Calculated properties

When KAuSeO6 in P312 is calculated with PBEsol+D3 (remark: doubtful), the effective mass of electrons is 3.47 m0.

We ran revPBE+D3(BJ) on tin monoxide in Pmn21, orthorhombic (-2% uniaxial strain along [001]) (remark: doubtful: it relaxed to a cell whose proportions differ from the given one's by over 8%) and found that its effective mass of electrons is 0.27 m0.

When In2GaAl3P6 in P-4m2, tetragonal (-3% biaxial strain in the (110) plane, other dimensions held) is calculated with PBEsol (remark: doubtful), the effective mass of electrons is 0.33 m0.

We ran PBEsol on GeTiO3 in Pm-3m, cubic (remark: doubtful) and found that its effective mass of electrons is 0.27 m0.

We ran LDA on InGa3Se3S in P3m1, trigonal (at 3 GPa) and found that its effective mass of electrons is 0.09 m0.

When HfSn3O8 in C222 is calculated with PBEsol, the effective mass of electrons is 0.32 m0.

We ran r2SCAN on Sc2GeHfO7 in Cm and found that its effective mass of electrons is 1.75 m0.

When KFeHf2O6 in Amm2, orthorhombic is calculated with PBE (remark: doubtful), the effective mass of electrons is 4.75 m0.